Crystal	System	Functional	Remark	C_Q(¹⁷O) [MHz]	Asymmetry η_Q of the quadrupole coupling tensor
amorphous InGaZnO4	O atom (bonded to 1 In and 2 Ga; 3.33 Å from the defect) at interstitial H (charge -1; as a hydroxyl; nearest metals Zn at 2.4 Å, Ga at 2.4 Å, Zn at 2.7 Å, In at 3.1 Å and In at 3.3 Å)	DFT (r2SCAN)	such values missed their lab check; a learned potential made the glass; metals trap two of the electrons, and in HSE06 such forms are almost never as stable as charge +1; includes a lasting rearrangement of the glass	4.83	0.83